First-principles data

ZrSn2F8 (space group C2/m, #12); rev-vdW-DF2; density: 4.180 g/cm³; mean distance to the nearest neighbour: 2.076 Å; lattice constant a: 10.24 Å; lattice constant b: 7.655 Å; lattice constant c: 5.123 Å; β of the conventional cell: 108.0 °
AlCdAgTe3 (space group Cm, #8); DFT-HSE06; theoretical widest gap near the Fermi level: 1.284 eV; theoretical gap between filled and empty levels: 1.284 eV
CrIr (space group P4/mmm), (101) surface, 6.4 Å film; vdW-DF (remark: doubtful: it includes the strain energy of another functional's geometry); surface energy: 2.34 J/m²
Ag2RhZr (space group I4/mmm, #139); SG4; density of states within about 0.2 eV of the Fermi level: 0.269 states/eV per atom; mean Fermi velocity: 6.138 10⁵ m/s; shear modulus (Hill average): 59.64 GPa; Young's modulus (Hill average): 159.3 GPa; elastic constant C11: 226.3 GPa; elastic constant C12: 177.2 GPa
BiCs2F6 (space group Fm-3m, #225), (111)-oriented surface, film thickness 10.7 Å; HSEsol (remark: doubtful: the average over energy may be far from the value at the Fermi level itself, and can even change the other way); density of states within about 0.2 eV of the Fermi level: 0.522 states/eV per atom
LuYSb2O8 (space group C2, #5); DFT-HSE06; shear modulus (Hill average): 82.43 GPa; Young's modulus (Hill average): 210.8 GPa; Poisson's ratio (Hill average): 0.278; longitudinal speed of sound in a polycrystal: 6.095 km/s; transverse speed of sound in a polycrystal: 3.377 km/s; elastic Debye temperature: 487.0 K
Ti3Au4 (space group I4/mmm), (100) surface, 5.0 Å film; DFT-PBEsol (remark: doubtful: the cell isn't fully relaxed); surface energy: 2.04 J/m²
Sr3InO (space group Pm-3m), Cd substituting for In, 1 in 8; DFT-PBEsol (remark: doubtful); substitution energy: 0.67 eV
CuPdTe4 (space group P2/m, #10), P-for-Te substitution (P_Te) (next to 1 Cu and 2 Pd), 1 out of 32; DFT-PBEsol (remark: doubtful: this method may have relaxed the cell to another structure than the given one); density of states within about 0.4 eV of the Fermi level: 0.534 states/eV per atom
ordered Hf0.5Zr0.5GeAs (space group P4mm, #99), neutral interstitial Xe (Xe_i), 24-atom cell, chemical potentials of the pure elements; DFT-r2SCAN; defect formation energy: 8.71 eV
SnTaHfS6 (space group P3m1, #156), neutral S vacancy (V_S) (site 1 of 6), supercell of 36 atoms; rVV10; density of states within about 0.4 eV of the Fermi level: 0.387 states/eV per atom
Zn2Ni2NbTi (space group P-3m1, #164), (11-20)-oriented surface, film thickness 8.5 Å; DFT-r2SCAN; surface energy: 2.30 J/m²